First-principles data

Within DD-PBE0, nitrogen substituting for oxygen in amorphous indium zinc oxide with In:Zn = 1:3 (O site, pre-defect bonds 1.92/2.15 Å to Zn and 2.17/2.43 Å to In, EF = EC, vs. ½N2 and ½O2) (remark: a learned potential made the glass; not checked against measurements, and a related check on crystals missed; one site in one model) is found to have a charged-state formation energy (q = +1) of 5.76 eV.
Within RPBE//rev-vdW-DF2, MoH2(cyclo[C(CHCH3)CHCHCHCH])(EtCp) adsorbed on Mo(110) (remark: the same calculation in rev-vdW-DF2 missed its lab check) is found to have a formation energy, ΔE_form, using solid Mo, CH4 gas and H2 gas as references of 14.28 eV.
Zr(cyclo[CCHCHCHCH]) adsorbed on Si-terminated ZrSi2(021) (axes c < a < b) was studied in RPBE//rev-vdW-DF2 (remark: the same calculation in rev-vdW-DF2 missed its lab check), where its formation energy, ΔE_form, using solid Zr, CH4 gas and H2 gas as references equals 5.14 eV.
the N_O defect in a-In-Ga-Zn-O with a cation ratio of In:Ga:Zn = 10:1:1 (O site originally coordinated by Ga (1.83 Å), Zn (1.94 Å) and In (2.13 Å), EF at the CBM, referenced to ½N2 and ½O2) was studied in HSE06 (remark: a learned potential made the glass; not checked against measurements, and a related check on crystals missed; a single hole may be bound too weakly; one site in one model; may include the glass's own relaxation), where its charged-state formation energy (q = 0) equals 4.66 eV.
CH3CH(C)NC(CH3)NCH(CH)CH3/Co(0001) was studied in optB88-vdW//rev-vdW-DF2 (remark: the same calculation in rev-vdW-DF2 missed its lab check), where its ΔE_form with CH4, NH3 and H2 gases as the energy reference equals 7.49 eV.
Within rev-vdW-DF2, aluminum adatom on the (10-15) surface of ruthenium (remark: this method missed its lab check) is found to have a formation energy, Al(s) reference of -1.88 eV.
NH adsorbed on Al/Ir-terminated IrAl(110) was studied in rev-vdW-DF2 (remark: this method missed its lab check), where its formation energy referenced to gas-phase NH3 and H2 equals -0.12 eV.
Within r2SCAN+rVV10//rev-vdW-DF2, SiH2I on Ni/Si-terminated NiSi(111) with 2.6 preadsorbed Si atoms per nm² (in-plane cell area 1.16 nm²) (remark: the same calculation in rev-vdW-DF2 missed its lab check on clean surfaces) is found to have a ΔE_form with SiH4, HI and H2 gases as the energy reference of -1.59 eV and a coverage-induced change in adsorption energy from the clean surface (positive if weaker) of 0.36 eV.
low-density a-InGaZnO4 (5.24 g/cm³) with interstitial O (at a site where it rests at charge 0 as a peroxide ion, with O bonded to Zn at 2.11 Å, In at 2.21 Å, and O bonded to Ga at 1.90 Å, In at 2.25 Å, Fermi level at the conduction band minimum, against ½O2) was studied in DD-PBE0 (remark: a learned potential made the glass; not checked against measurements, and a related check on crystals missed; a single hole may be bound too weakly; one site in one model), where its charged-state formation energy (q = -1) equals -0.39 eV.
(N2)_i in a-InZnO (In:Zn = 5:1) (site beside a cavity, molecular N2 when q = 0, metal-bonded through only one N, N–In bond length 2.53 Å, n-type limit with EF at the CBM, vs. N2 gas) was studied in r2SCAN (remark: a learned potential made the glass; not checked against measurements; without dispersion; one site in one model), where its charged-state formation energy (q = 0) equals 0.90 eV.
SiIOC(CH3)(CHC(CH3)(O)) adsorbed on Si-terminated MnP-type RhSi(011) (axes b < a < c) was studied in optB88-vdW//rev-vdW-DF2 (remark: the same calculation in rev-vdW-DF2 missed its lab check), where its E_f vs. CH4(g), H2O(g), SiH4(g), HI(g) and H2(g) equals 0.85 eV.
interstitial Cl in amorphous In-Ga-Zn oxide (In:Ga:Zn = 2:3:1) (at a site where it rests at charge -1 as a chloride ion, with Cl bonded to In at 2.48 Å, In at 2.70 Å, In at 2.76 Å, Fermi level at the conduction band minimum, against ½Cl2) was studied in r2SCAN (remark: a learned potential made the glass; not checked against measurements; one site in one model), where its charged-state formation energy (q = -1) equals -0.73 eV.